Calculated properties

PBEsol run on AgAl (No. 166) (remark: doubtful) finished: average Fermi velocity = 9.412 10⁵ m/s
LDA run on PbSnBi2 (P3m1), +1.5% biaxial strain in the (0001) plane (remark: doubtful) finished: average Fermi velocity = 5.410 10⁵ m/s
vdW-DF-C09 run on SnCuAg2 (No. 156), at 5 GPa (remark: doubtful) finished: average Fermi velocity = 10.46 10⁵ m/s
PBEsol run on AuCd (P-6m2) (remark: doubtful) finished: average Fermi velocity = 11.60 10⁵ m/s
PBEsol run on ZrSe2 (Fm-3m) finished: average Fermi velocity = 3.396 10⁵ m/s
r²SCAN run on MgGePAs (No. 160) (remark: doubtful) finished: average Fermi velocity = 3.066 10⁵ m/s
PBE run on ordered HfGa0.5Al0.5 (No. 65), biaxially strained by +2% in the (010) plane (remark: doubtful) finished: average Fermi velocity = 4.281 10⁵ m/s
LDA run on PbZnTa2 (No. 47) (remark: doubtful) finished: average Fermi velocity = 4.109 10⁵ m/s